## N5 Nb3 (#63), neutral N vacancy defect, N-rich regime
r2SCAN results
energy of formation: 1.7 eV

## Ba12Cu10Zr11O39 (P-42m), (001) surface, another cut
r2SCAN results
specific surface energy: 1.2 J/m^2

## Re8B8H (P-6m2), no spin
r2SCAN results
V/N: 10 A^3/atom

## Ni3 Sb4 Th3 (#220)
r²SCAN+rVV10 results
K$_0$: 116 GPa

## Al5 Ge1(010) slab (#65)
r2SCAN results
workfunction: 4.4 eV

## Co2HfGe (Fm-3m)
r2SCAN results
site magnetic moment (max.): 1.19 μB
μ_0M_s: 0.43 T
modulus of the electron spin polarization P(E$_F$): 100 %
energy of the lowest non-ferromagnetic order relative to the ferromagnetic state: 142 meV per magnetic atom

## Al1 Pt2 Zr1(10$\bar{1}$1) slab (#194)
PBEsol results
workfunction: 3.8 eV

## As1 B1 Mg1 O5 (#14), neutral O vacancy defect, O-rich regime
r2SCAN results
energy of formation: 3.6 eV

## O7 Sn2 Ta2(111) slab (#227)
r²SCAN+rVV10 results
remark: perhaps lowered by a distortion
specific surface energy: 1.0 J/m^2

## Ga2SiSe (Pna21), (100) surface
r2SCAN results
specific surface energy: 0.7 J/m^2

## Fe1 Hf1 Sn1 (#186)
r2SCAN results
magnetic moment per atom: 0.0 μB/atom

## Al5 In1 S12 Zn4(10$\bar{1}$) slab (#1)
r2SCAN results
specific surface energy: 0.6 J/m^2

## Pb$_7$GdTh$_7$CmCl$_{48}$ (#143)
r²SCAN+rVV10 results
K$_0$: 20 GPa

## Cu15Cd8InSi8Te8S24 (P1)
r²SCANh results
mass density: 4.83 g cm⁻³
formation energy ΔE$_{cp}$ relative to the most competing phases: 78 meV per atom

## Cs1 S6 Sc4 (#11)
r2SCAN results
K$_0$: 42 GPa

## Ag1 In1 S3 Se1 Sn1(100) slab (#46)
r2SCAN results
specific surface energy: 0.4 J/m^2